Simulation summary

r²SCAN gives the (10-11) face of diiron trioxide (R-3c) (5.8 Å film) a total magnetic moment per atom of 1.33 μB per atom. WC gives Ta3Sn (Pm-3n) (remark: doubtful) a density of states within about 0.4 eV of the Fermi energy of 0.926 states/eV per atom. MACE-MPA-0+D3(BJ) (machine-learned potential) gives a neutral phosphorus-site vacancy (site 5 of 6) in ordered In0.5Ga1.5BP3 (P3m1) (36-atom cell, from the pure elements) a formation energy of 1.95 eV. PBE+D3(BJ) predicts that ordered Hf0.75Ti0.25Te2 (P2/m) has a Hf–neighbour distance averaged over the 6 closest atoms of 2.858 Å. rSCAN gives ordered Al0.625Ga0.375P0.875Sb0.125 (Cm) (remark: doubtful: it includes the strain energy of another functional's geometry) an E_f of -0.58 eV/atom. PW91 gives the (010) surface of ScIn2Cu3O6 (C2/m) (14.8 Å film) an E_vac − E_CBM of 3.62 eV. r²SCAN gives a neutral carbon-site vacancy in MgTiCo6C2 (P4/mmm) (40-atom cell, from the pure elements) (remark: doubtful: it includes the strain energy of another functional's geometry) a formation energy of -0.80 eV. LDA predicts that a phosphorus substitutional on sulfur (site 2 of 3) in titanium trisulphide (P2_1/m) (1 in 24) (remark: doubtful: it includes the strain energy of another functional's geometry) has an energy of substitution of 2.12 eV. r²SCAN predicts that a neutral Fe-on-Ir antisite in FeCuIr4Se8 (F-43m) (28-atom cell, from the pure elements) (remark: not the ground state; doubtful: it includes the strain energy of another functional's geometry) has a formation energy of 0.51 eV. PBEsol gives V3As2Se3 (P-62m) (remark: not the ground state) a density of states within about 0.4 eV of the Fermi energy of 0.779 states/eV per atom, an electron spin polarization in an energy window around E_F of 34.84 % and a maximum atom-resolved spin moment of 0.932 μ_B. PBE+D2 gives an ultrathin sheet of arsenious oxide (Fdd2) (2 layers) an E_vac − E_CBM of 2.37 eV. PBE gives CdFeO2 (I4_122) a density of states within about 0.4 eV of the Fermi energy of 0.510 states/eV per atom, an electron spin polarization in an energy window around E_F of -57.80 % and a maximum atom-resolved spin moment of 2.389 μ_B. LAK predicts that GeSn2SiO8 (Pmmm) (remark: doubtful: it includes the strain energy of another functional's geometry) has an excess enthalpy over a mechanical mixture of Pmmm GeSi3O8 and Pmmm GeSn3O8 of 66.76 meV per atom. PBEsol gives ordered ZnSn0.25Ge0.75O3 (Cm) (remark: doubtful: it includes the strain energy of another functional's geometry) an E_f of -1.49 eV/atom. PBE+D3(BJ) gives dipotassium monoxide (P-3) a hole eff. mass (directional harmonic avg.) of 3.314 m0. LDA predicts that ordered In0.5Ga0.5Se (P2/m) (remark: doubtful: it includes the strain energy of another functional's geometry) has an E_f of -0.40 eV/atom. PBE gives TaWN2 (P3m1) (under +0.8% of biaxial strain in the (0001) plane) a unit-cell edge length a of 3.077 Å and a c of 12.38 Å. PBE gives the (111) surface of L12 TiPd3 (Pm-3m) (8.9 Å film) a computed band gap E_g of 0.00 eV. PBEsol predicts that a zinc substitutional on gallium in Ga2S2Te (I4_1md) (6.25% Zn) (remark: doubtful: the moment doesn't fit the electron count, so bands are partly filled on this k-mesh) has a computed largest gap near E_F of 1.897 eV and a computed E_gap (HOMO-LUMO) of 0.000 eV. PBE gives an ultrathin sheet of TaMoS4 a work function of 5.95 eV. WC gives the (001) surface of rock-salt InN (Fm-3m) (4.7 Å film) a computed band gap E_g of 0.00 eV. Experiment gives InN (phase not stated) a band gap of 0.7 eV (298 K, low doping, approximate). PBEsol predicts that a gallium substitutional on carbon in Ge5C (I-4m2) (1 in 5) has an energy of substitution of -3.05 eV. PBEsol predicts that Ca4Cl5F3 (P-43m) has an E_f of -2.82 eV/atom. PBE predicts that Cl substituting for O (next to 1 Ti) in TiV2MoO10 (P4) (1 in 20) (remark: doubtful) has a c of 4.531 Å and a volume change per atom of 2.454 %.